crystal, space group, method, result
LiCd2Ti6C3, Cm, DFT-PBEsol, density 5.295 g/cm³; mean distance to the nearest neighbour 2.311 Å; lattice constant a 5.264 Å; lattice constant b 9.129 Å; lattice constant c 7.458 Å; β of the conventional cell 103.8 °
Re3Ag, Cmmm, DFT (r2SCAN), density 17.86 g/cm³; mean distance to the nearest neighbour 2.660 Å; lattice constant a 2.911 Å; lattice constant b 4.495 Å; lattice constant c 9.473 Å; mean distance from the Re site to its first shell of neighbours 2.855 Å